compound & space group & case & functional & theoretical electronic band gap [eV] \\
\hline
Cu₃TaTe₃Se & #160 & - & r²SCAN0 & 2.5 \\
Al3PAsSb & P3m1 & - & PBEsol0 & 1.7 \\
PbTiO2S & P4/mmm & - & HSE06 & 0.9 \\
W₂Ti₂S₃Se₅ & #6 & - & PBE & 0.0 \\
GaScAl₂O₆ & #44 & - & PBEsol & 2.6 \\
La2NiSi3 & P-6m2 & on the lattice of Nd2NiSi3 & PBEsol & 0.0 \\
GeSc2SeTe3 & Imm2 & at 1 GPa & r2SCAN & 0.4 \\
TiCrC₂ & #166 & biaxially strained by -1.6% in the (0001) plane & PBEsol & 0.0 \\
Ta₂VNbO₁₀ & #38 & at p = 10 GPa & PBE & 1.9 \\
Ni₆SbS₂ & #107 & - & optB88-vdW & 0.0 \\
Au₃Ag₃Sb₂ & #187 & - & PW91 & 0.0 \\
Mo₃ReS₈ & #44 & biaxially strained by -1% in the (001) plane & PBE+D3(BJ) & 0.0 \\
ZrTi₂N₂O & #107 & +1.5% (100) biaxial strain, out-of-plane dimension fixed & r2SCAN & 0.0 \\
orthorhombic barium orthosilicate & #62 & biaxially strained by -1.5% in the (010) plane & PBE+D4 & 5.1 \\
InGaAl2P4 & P-42m & -3.6% uniaxial strain along [001], other dimensions held & HSE06@PBE & 2.2 \\
WMoO₄ & #8 & at p = 4.5 GPa & LDA (VWN) & 0.8 \\